First-principles data

Compound  Symmetry  System  Theory  Remark  γ_surf [J m⁻²]
BaMgAuAg  R3m  (11-20)-oriented surface, 4.7 Å film  DFT-LDA  doubtful: it includes the strain energy of another functional's geometry  0.9
BaNi2Ge  P6_3/mmc  (10-10)-oriented surface, 10.7 Å film  hybrid DFT (HSE06)  doubtful: it includes the strain energy of another functional's geometry  1.1
Hf4ZnGa  P4/mcc  (101) surface, 8.1 Å film  r2SCAN+SOC  doubtful: it includes the strain energy of another functional's geometry  1.9
Ti6Pb2O  P-3m1  (10-10) surface, 10.3 Å film  hybrid DFT (HSE06)  doubtful: it includes the strain energy of another functional's geometry  1.4
YCu2As2  P-3m1  (11-20)-oriented surface, 6.0 Å film  PET-OMat-S (machine-learned potential)  -  0.9
HfZrN2  P6_3/mmc  (11-20)-oriented surface, 7.9 Å film  DFT (r2SCAN)  -  2.7
ZrPdAg  I4mm  (110)-oriented surface, 7.4 Å film  DFT (PBEsol)  -  1.6
Ti2MoAl  P4/mmm  (110) surface, 6.8 Å film  hybrid DFT (HSE06)  doubtful: it includes the strain energy of another functional's geometry  2.4
SrHN  Pnma  (010)-oriented surface, 5.8 Å film  DFT (PBEsol)  -  0.9
LiZrRhSn  F-43m  (110)-oriented surface, 9.0 Å film  DFT (r2SCAN)  -  1.6
Ba2In  Pnma  (100)-oriented surface, 7.8 Å film  DFT (PBEsol)  -  0.5
ScIrGa  Pnma  (001) surface, 7.5 Å film  hybrid DFT (HSE06)  doubtful: it includes the strain energy of another functional's geometry  2.0